Simulation summary

| formula | space group | system | functional | remark | result |
|---|---|---|---|---|---|
| bare Mo(110) | - | band of the skeletal bend at N bonded to two C and two Mo (mixed with the rock of CH3 bonded to N; symmetric Mo-N stretch of N bonded to two C and two Mo; one mode per cell) at the reacting site before the step NMe2* → NMe* + CH3* (earlier: NMe2 is adsorbed alone), 1.1 nm² cell | rev-vdW-DF2 | such values missed their lab check in r2SCAN+rVV10 | harmonic frequency ω 501 cm-1 |
| α-cristobalite SiO₂(101) surface with 4.9 single silanol groups per nm² | - | band of the B-O stretch of O bonded to B and Si (mixed with the B-O stretch of O bonded to B and Hf; one mode per cell) at the reacting site after the step B-O-H* + HfCl4 → B-O-HfCl3* + HCl (earlier: BCl3 binds at O-H and loses Cl as HCl, then H2O replaces the grafted group's Cl with OH, releasing HCl (twice)), 1.6 nm² surface cell | rev-vdW-DF2 | such values missed their lab check in r2SCAN+rVV10; the product may have lower forms | harmonic frequency ω 1428 cm-1 |
| HfO₂ | Pca2₁ | pair made of silicon substituting for hafnium and silicon substituting for hafnium (Si_{Hf}–Si_{Hf}), charge -2, C1 symmetry, local vibrational mode: the 2nd highest of 7 | HSE06 at r2SCAN's lattice | its lab check passed, but had no case like this | harmonic frequency ω 931 cm-1 |
| clean alpha-Al₂O₃ (0001) | - | band of the antisymmetric deformation of CH3 bonded to N (mixed with the umbrella of CH3 bonded to N; 8 modes per cell) at the reacting site after the step SiMe2(NMe2)2 → SiMe2(NMe2)* + NMe2*, 1.4 nm² surface cell | DFT (PBEsol) | such values missed their lab check in r2SCAN+rVV10; other bonds also changed, which the equation doesn't show; the product may have lower forms | intensity-weighted mean harmonic frequency 1425 cm-1 |